Crystal	Case	Theory	Remark	Result
clean Si(001)-(2×1) with rebonded SB steps	reaction Ge2H6(g) → Ge2H5* + H* (dissociative adsorption) at two neighbouring rebonded atoms at a step's foot (bare Si and bare Si), 4.73 nm² cell	RPBE//r²SCAN+rVV10	r2SCAN+rVV10 missed its lab check on barriers; other bonds change too; the steps were kept buckled, though a level form with spins is lower in some methods	activation energy from the adsorbed state 0.31 eV
α-cristobalite SiO2(101) with a single-silanol surface concentration of 4.9 × 10¹⁴ cm⁻²	reaction O-GaMe2* + O → O-GaMe(CH2)* + OH (hydrogen abstraction by a radical; following O-H* + GaMe3 → O-GaMe2* + CH4; the grafted Ga is bonded to one O and one OH of the surface), 1.63 nm² cell	HSE06-D3(BJ)//r²SCAN+rVV10	not checked against measurements	activation energy from the adsorbed state 0.17 eV; energy of the transition state with respect to the infinitely separated reactants -0.02 eV; backward activation energy from the adsorbed product complex 0.30 eV; overall ΔE‡ including the desorption step (greatest rise from any state to any that follows it) 0.28 eV
otherwise hydrogen-covered silicon (001)-(2×1) surface with SB steps in the rebonded configuration	reaction SiH2Cl2(g) → SiH2Cl* + Cl* (dissociative adsorption; SiH2Cl goes to the Ge atom and Cl to the Si atom) at two neighbouring rebonded atoms at a step's foot (bare Si and bare Ge), 4.73 nm² cell	r²SCAN+rVV10	this method missed its lab check on barriers; a barrierless path may exist	activation energy from the adsorbed state 0.07 eV; TS energy vs. separated reactants -0.37 eV; energy barrier of the reverse step 1.97 eV
F/NH-terminated β-Si3N4(0001) (6.0 F/nm², 6.0 NH/nm²)	etch step (*N)2(*NH)SiF + HF(g) → (*N)2SiF2···*NH2 (HF adding across the Si-N back bond (to *NH)), 1.50 nm² cell	rev-vdW-DF2//r²SCAN+rVV10	r2SCAN+rVV10 missed its lab check on barriers	activation energy from the adsorbed state 1.07 eV; E_TS (relative to separated reactants) 0.88 eV; E_a (reverse) 0.65 eV